crystal  theory  remark  result
elementary step CH2CH* + * → CH2* + CH* on Mo(321)  harmonic transition-state theory on RPBE//rev-vdW-DF2  the barrier may be too low, as DFT didn't follow the whole path  log10 k_fwd (s⁻¹) at 200 °C 5.6; log10 k_fwd (s⁻¹) at 300 °C 7.0; log10 k_fwd (s⁻¹) at 400 °C 8.0; log10 of the backward rate constant in site⁻¹ s⁻¹ at 300 °C and unit coverages 3.5
elementary step SiH3SiH2* + * → SiH3* + SiH2* on Ru(10-15)  harmonic transition-state theory on r2SCAN+rVV10//rev-vdW-DF2  the same calculation in rev-vdW-DF2 missed its lab check on barriers; an adsorbate has partly split; a lower path, on which other bonds change too, may exist  log10 k_fwd (s⁻¹) at 200 °C 9.0; log10 k_fwd (s⁻¹) at 300 °C 9.7; log10 k_fwd (s⁻¹) at 400 °C 10.1
the reaction CCHCHO* → CCHCO* + H* on Ir(111)  harmonic transition-state theory on rev-vdW-DF2  this method missed its lab check on barriers  log10 k_fwd (s⁻¹) at 200 °C 7.9; log10 k_fwd (s⁻¹) at 300 °C 8.9; log10 k_fwd (s⁻¹) at 400 °C 9.6; log10 of the backward rate constant in site⁻¹ s⁻¹ at 300 °C and unit coverages 6.5
the reaction CCHCC* → CCHC* + C* on Rh(211)  harmonic transition-state theory on RPBE//rev-vdW-DF2  -  log10 k_fwd (s⁻¹) at 200 °C 4.0; log10 k_fwd (s⁻¹) at 300 °C 5.7; log10 k_fwd (s⁻¹) at 400 °C 6.8; log10 of the backward rate constant in site⁻¹ s⁻¹ at 300 °C and unit coverages 0.0